Computed values

We ran WC on the (110) facet of Cs$_2$KNiF$_6$ in Fm-3m, cubic (t$_{film}$ = 12.5 Å) (remark: doubtful) and found that its work function is 4.98 eV.
When substitutional Mn on the Ge site in GeAs$_2$Te$_4$ in R-3m, rhombohedral (1 of 4 replaced) is calculated with r²SCAN+rVV10, the lattice constant a is 4.082 Å, the lattice constant c is 40.08 Å, the mean distance from the doped site to its 6 nearest neighbours is 2.866 Å and the change in volume per atom is -0.758 %.
When a neutral vacancy on the La sublattice in LaZrGe in I4/mmm, tetragonal (30-atom cell, μ$_i$ = μ$_i$(pure element)) is calculated with vdW-DF-cx (remark: doubtful: it includes the strain energy of another functional's geometry), the defect formation energy is 3.14 eV.
We ran hybrid DFT (HSE06) on substitutional Ge on the Al site (next to 4 P) in Al$_6$P$_5$As in C222, orthorhombic (doped with 2.78% germanium) and found that its calculated widest gap near the Fermi level is 2.101 eV and its calculated gap between filled and empty levels is 0.000 eV.